Computed values

Crystal, Symmetry, System, Theory, Remark, Result
La2Fe2O3S2, "I4/mmm, no. 139", spins alternating (101) planes, GGA-PBEsol, -, average volume per atom 15.2 Å³/atom
4Hb-TaS2, -, "+3% uniaxial strain along [1-100], other dimensions held", r2SCAN+D3(BJ), -, mean NN distance 2.471 Å; smallest first-neighbour distance of sulfur 2.466 Å; longest S bond length in the first coordination shell 2.501 Å
Y2Sc2O, "P4/mmm, no. 123", -, GGA-PBEsol, -, formation energy -1.21 eV atom⁻¹
KLaSn2O6, P4/mmm, -, r²SCAN, -, elastic constant C33 321.1 GPa; elastic constant C44 85.01 GPa; νH 0.263; longitudinal sound speed in the polycrystalline material 6.836 km s⁻¹; isotropic aggregate VS 3.879 km s⁻¹; θD from elastic constants 540.2 K
TaMnIr6, "P4/mmm, no. 123", -, MACE-MPA-0 (machine-learned potential), -, elastic constant C44 230.3 GPa; νH 0.253; longitudinal sound speed in the polycrystalline material 5.499 km s⁻¹; isotropic aggregate VS 3.162 km s⁻¹; θD from elastic constants 426.5 K
Cs2NaIrCl6, "Fm-3m, no. 225", on the lattice of Cs2AgIrCl6, r²SCAN, -, electron effective mass m* 0.71 m₀
C26H28N4O2, P21/c, at 1 GPa, LDA, -, theoretical band gap 1.88 eV
Hg4Zn2S3Te3, P3m1, at 1.5 GPa, B3LYP, -, theoretical minimum direct band gap 0.603 eV
Sc6Ni2Ga3Sn, "I4mm, no. 107", -, GGA-PBEsol, -, density of states within about 0.4 eV of the Fermi energy 0.700 states/eV per atom
HfNbC2, "P4/mmm, no. 123", -, r2SCAN+rVV10, -, formation energy -0.96 eV atom⁻¹
LuPt2Al2, "P4/nmm, no. 129", -1% uniaxial strain along [110], PET-OMat-S (machine-learned potential), -, average volume per atom 18.0 Å³/atom
YPt2Al, P63/mmc, -, r2SCAN+SOC, -, formation energy -1.24 eV atom⁻¹
InAlTe2, "Cm, no. 8", +1.5% uniaxial strain along [100], LAK, -, theoretical band gap 0.96 eV
Au4MnSe4, "I-42m, no. 121", -, MACE-MPA-0 (machine-learned potential), without LO-TO splitting, highest Γ-point phonon frequency 178 cm^-1
S, "P3_221, no. 154", -, r2SCAN+D3(BJ), -, electron effective mass m* 0.64 m₀
CdGeCl6, "R-3, no. 148", on the lattice of CdSnCl6, GGA-PBEsol, doubtful, directionally averaged hole effective mass (harmonic mean) 1.865 m₀